Computed values

Calculations on a single Cr adatom at a triangular-microfacet step edge (B step) on the (111) face of Au with transition-state theory on PBEsol with r2SCAN+rVV10's prefactor (remark: the same calculation in r2SCAN+rVV10 missed its lab check on barriers; only a scale, as the barrier is under 3 kT) yield a rate per path of hopping on the terrace (25 °C) of 1.5e+11 s⁻¹, a rate per path of hopping on the terrace (100 °C) of 2.6e+11 s⁻¹, a rate per path of hopping on the terrace (250 °C) of 4.7e+11 s⁻¹ and a rate per path of hopping on the terrace (400 °C) of 6.6e+11 s⁻¹.